With r2SCAN, we obtain for La₆InSn [P4/mmm, No. 123] a magnitude of m_s(La) with SOC of 0.34 μB and a net μ_spin (SOC) of 3.12 μB per formula unit.
With r2SCAN, we obtain for PbPaF₆ [Fm-3m, No. 225] a magnitude of m_s(Pa) with SOC of 0.75 μB and a net μ_spin (SOC) of 0.95 μB per formula unit.
Calculations on VAu₃ [P4/nmm, No. 129] with r2SCAN yield a magnitude of m_s(V) with SOC of 1.90 μB.
Calculations on Ac₃Ga₂CrO₉ [P-3m1, No. 164] with r2SCAN+U yield a magnitude of m_s(Cr) with SOC of 2.39 μB.
Calculations on Li2PaSnCl8 [P-1] with r2SCAN+rVV10 yield a magnitude of m_s(Pa) with SOC of 0.85 μB and a net μ_spin (SOC) of 0.94 μB per formula unit.
With r2SCAN, we obtain for Hf₃Co₈In [P3m1, No. 156] a magnitude of m_s(Hf) with SOC of 0.29 μB and a net μ_spin (SOC) of 10.42 μB per formula unit.
Calculations on HfTi₂Ag [P4/mmm, No. 123] with r2SCAN yield a magnitude of m_s(Ti) with SOC of 0.64 μB.
Calculations on FeIr₅Al₄ [P4/mmm, No. 123] with r2SCAN yield a magnitude of m_s(Fe) with SOC of 3.38 μB and a net μ_spin (SOC) of 4.28 μB per formula unit.
With r2SCAN, we obtain for La₃GdHf₄O₁₄ [R-3m, No. 166] a magnitude of m_s(Gd) with SOC of 6.82 μB and a net μ_spin (SOC) of 6.97 μB per formula unit.
With r2SCAN, we obtain for NpCu₄Al₈ [I4/mmm, No. 139] a magnitude of m_s(Np) with SOC of 3.51 μB.
With r2SCAN, we obtain for Ca₂MnWN₄ [Pmn2₁, No. 31] a magnitude of m_s(Mn) with SOC of 3.77 μB.
Calculations on Ta₄MnSi₃ [I4/mcm, No. 140] with r2SCAN yield a magnitude of m_s(Mn) with SOC of 2.91 μB.
Calculations on FeUI6 [C2/m] with r2SCAN+U+rVV10 yield a magnitude of m_s(Fe) with SOC of 3.64 μB and a magnitude of m_s(U) with SOC of 1.96 μB.
With r2SCAN, we obtain for SrYIrO6 [P-31c] a magnitude of m_s(Ir) with SOC of 0.71 μB and a net μ_spin (SOC) of 1.84 μB per formula unit.
Calculations on W₂FeNi₆ [C2/m, No. 12] with r2SCAN yield a magnitude of m_s(Fe) with SOC of 2.13 μB.
With r2SCAN+rVV10, we obtain for K2Eu2BiSb [P4mm] a magnitude of m_s(Eu) with SOC of 6.88 μB and a net μ_spin (SOC) of 13.97 μB per formula unit.
With r2SCAN+rVV10, we obtain for Tl₂UOF₅ [I4mm, No. 107] a magnitude of m_s(U) with SOC of 0.72 μB.
Calculations on Ca₆NpO₈ [Fm-3m, No. 225] with r2SCAN+U yield a magnitude of m_s(Np) with SOC of 2.44 μB and a net μ_spin (SOC) of 2.86 μB per formula unit.
Calculations on KUTiO5 [C2/c] with r2SCAN+U yield a magnitude of m_s(U) with SOC of 0.83 μB.
With r2SCAN, we obtain for FePt2Cd [P4/mmm] a magnitude of m_s(Fe) with SOC of 3.39 μB.
With r2SCAN+rVV10, we obtain for NpOBr [P4/nmm, No. 129] a magnitude of m_s(Np) with SOC of 3.23 μB.
With r2SCAN, we obtain for Na2PaUO6 [P21/c] a magnitude of m_s(U) with SOC of 0.84 μB and a net μ_spin (SOC) of 0.94 μB per formula unit.
With r2SCAN, we obtain for Fe₁₄CoIr [Cmmm, No. 65] a magnitude of m_s(Co) with SOC of 1.96 μB, a magnitude of m_s(Ir) with SOC of 0.67 μB and a net μ_spin (SOC) of 40.24 μB per formula unit.
With r2SCAN, we obtain for Ca2Ce3PuN6 [C2/m] a magnitude of m_s(Ce) with SOC of 0.42 μB, a magnitude of m_s(Pu) with SOC of 3.89 μB and a net μ_spin (SOC) of 5.82 μB per formula unit.
Calculations on Mn₂Pd₉Bi [P4/mmm, No. 123] with r2SCAN yield a magnitude of m_s(Mn) with SOC of 4.19 μB and a net μ_spin (SOC) of 9.87 μB per formula unit.
With r2SCAN, we obtain for CrAu₅ [Cm, No. 8] a magnitude of m_s(Cr) with SOC of 3.74 μB.
Calculations on KNa₂PuI₆ [R3, No. 146] with r2SCAN+U yield a magnitude of m_s(Pu) with SOC of 4.76 μB and a net μ_spin (SOC) of 4.86 μB per formula unit.
Calculations on InPuSn₂Br₈ [P-1, No. 2] with r2SCAN+U yield a magnitude of m_s(Pu) with SOC of 4.66 μB and a net μ_spin (SOC) of 4.86 μB per formula unit.
With r2SCAN+U+rVV10, we obtain for BiCrO₄ [P2₁/c, No. 14] a magnitude of m_s(Cr) with SOC of 0.78 μB and a net μ_spin (SOC) of 0.99 μB per formula unit.
With r2SCAN, we obtain for U4PSe3 [P2/m] a magnitude of m_s(U) with SOC of 2.27 μB.
With r2SCAN, we obtain for Ta₂Fe₃Ir [P6₃/mmc, No. 194] a magnitude of m_s(Fe) with SOC of 2.61 μB.
Calculations on Rb₂PuAs₂O₆ [P-3m1, No. 164] with r2SCAN+U yield a magnitude of m_s(Pu) with SOC of 3.41 μB.